| crystal | space group | system | method | remark | work function [eV] | experimental value |
|---|---|---|---|---|---|---|
| ZrSnS2Se2 | P2/m, monoclinic | isolated sheet, number of layers: 3 | PBE+rVV10L | - | 6.1 | - |
| MoS2 | - | Cl_{S} in a sheet, x_Cl = 12.5% | r2SCAN | doubtful | 4.1 | - |
| CoNiB2(010) surface | Amm2, orthorhombic | slab thickness = 8.6 Å | PBEsol | - | 5.0 | - |
| Ga-I(010) surface | - | slab thickness = 15.5 Å | PBE | - | 4.5 | Ga (Cmce): work function = 4.32 eV (polycrystal, photoelectric effect) |
| NbW2S6 | - | neutral S-on-W antisite (site 1 of 2) in a sheet, 27-atom cell | r2SCAN | - | 5.9 | - |
| TaMoCo2(110) surface | Pmmm, orthorhombic | slab thickness = 4.3 Å | PBEsol | - | 4.9 | - |
| NbWS4 | - | isolated sheet | r2SCAN | - | 6.1 | - |
| Rh2Al9 | - | (001) film, about 9 Å thick, with Ni for the outermost Al | PBEsol | - | 4.5 | - |
| TiNbC(11-20) surface | P3m1, trigonal | slab thickness = 7.6 Å | r2SCAN | - | 3.2 | - |
| PdPTe(010) surface | Cm, monoclinic | slab thickness = 9.1 Å | LDA | - | 5.1 | - |
| BaAl4(100) surface | I4/mmm, tetragonal | slab thickness = 9.0 Å | PBE | - | 3.5 | - |
| TiSi | - | (100) film, about 10 Å thick, with C for the outermost Si | PBEsol | - | 3.0 | - |
| InGaBi2 | P-4m2 | (001) surface, 4.8 Å film | WC | doubtful | 4.4 | - |
| TiO2 | - | (100) surface slab, thickness ~9 Å, Te replacing the outermost O atoms | PBEsol | - | 4.7 | - |
| ordered In0.25Al0.75As(100) surface | I4/mmm, tetragonal | slab thickness = 10.7 Å | LDA | - | 4.9 | - |
| Ag2NiSn(100) surface | Pmn21, orthorhombic | slab thickness = 9.1 Å | vdW-DF-C09 | - | 4.5 | - |
| GaTe | - | Sb_{Te} in a sheet, 1-in-18 replacement | PBE | - | 5.1 | - |
| LiAg | - | (10-10) surface slab, ~8 Å thick | PBE | - | 3.4 | - |
| Ge3Si2C | P3m1 | (11-20) surface, 5.6 Å film | PBE+D3(BJ) | - | 4.5 | - |
| NbWC2(110) surface | P4/mmm, tetragonal | slab thickness = 6.6 Å | PBE | - | 4.0 | - |
| ε-FeSi(001) surface | - | slab thickness = 11.2 Å | MS2 | doubtful | 4.5 | - |
| MnFe5(100) surface | P2/m, monoclinic | slab thickness = 4.8 Å | PBEsol | - | 4.2 | - |
| C49 HfGe2(001) surface | - | slab thickness = 9.4 Å | vdW-DF | - | 4.1 | - |
| ZrTa2C3(001) surface | Immm, orthorhombic | slab thickness = 4.8 Å | PBE | - | 4.3 | - |
| ScRu | - | (110) surface slab, thickness ~9 Å, Nb replacing the outermost Sc atoms | r2SCAN | - | 4.6 | - |
| TiP(11-20) surface | P63/mmc, hexagonal | slab thickness = 6.9 Å | PBEsol | - | 4.4 | - |
| ordered PtGe0.5Si0.5 | - | (100) surface slab, approximately 8 Å in thickness, {110}-oriented in the parent tetragonal frame, tin in place of the outermost germanium | LDA | - | 4.5 | - |
| AlNbN2(11-20) surface | R-3m, rhombohedral | slab thickness = 5.8 Å | r2SCAN | - | 3.6 | - |
| orthorhombic Ag3Sn(100) surface | - | slab thickness = 4.9 Å | r²SCAN+D3(BJ)+SOC | - | 4.4 | - |
| SrCu2Sb2(100) surface | P4/nmm, tetragonal | slab thickness = 6.8 Å | r²SCAN+D4 | - | 4.2 | - |
| CoIr2(0001) surface | P-3m1, trigonal | slab thickness = 19.1 Å | PW91 | - | 5.3 | - |
| ThPb(11-20) surface | R-3m, rhombohedral | slab thickness = 5.2 Å | r2SCAN | - | 3.2 | - |